{"compound": "substitutional C on the Si site near the SiO2/4H-SiC(11-20) interface", "system": "within a-SiO2, 4.8 Å beyond interface 2, first shell of 4 O", "method": "TASK", "remark": "one site in one model; shallow levels aren't counted", "charge state of lowest formation energy for E_F from E_v to E_c of 4H-SiC [e]": 0.00}